DFT results

- cubic barium zirconate (Pm3̄m), Na dopant on a Zr site, 1 in 8: r2SCAN meta-GGA (remark: doubtful: the moment doesn't fit the electron count, so bands are partly filled on this k-mesh) net spin moment of the cell 2.85 μB, largest spin moment on one atom 0.377 μB
- monoclinic Cu₃Ga₃Se₂Te₄ (C2), Ni dopant on a Cu site (site 1 of 3), 1 in 6: HSE06 hybrid DFT computed widest gap near the Fermi level 1.141 eV, computed gap between filled and empty levels 1.141 eV, net spin moment of the cell 1 μB, largest spin moment on one atom 0.946 μB
- La2Ni3Si2 (C2/m), (001) surface, 5.9 Å film: DFT (PBEsol) work function 3.7 eV
- tetragonal LaSnO (P4/nmm), N dopant on an O site, 1 in 8: r2SCAN meta-GGA substitution energy 4.1 eV
- tetragonal SrCoRuGe₂ (I4̄m2): PET-OMat-S (machine-learned potential) elastic constant C44 54.46 GPa, Poisson's ratio (Hill average) 0.231, longitudinal speed of sound in a polycrystal 4.482 km/s, transverse speed of sound in a polycrystal 2.651 km/s, elastic Debye temperature 328.4 K
- cubic Sc₂CrH₆(111) surface (Fm3̄m), 11.2 Å film: HLE16 electron affinity 3.3 eV
- Ni₂Sn₃, film, in (0001) orientation,, about 12 Å thick, with Al for the outermost Sn: PBEsol+DMFT largest lasting moment of a d shell in the paramagnet 0.030 μB, largest instantaneous moment of a d shell 0.967 μB, mass enhancement of the quasiparticles 1.130
- orthorhombic SrAg₂InGa (Imm2): r2SCAN+SOC (remark: doubtful: it includes the strain energy of another functional's geometry) formation energy -0.3 eV/atom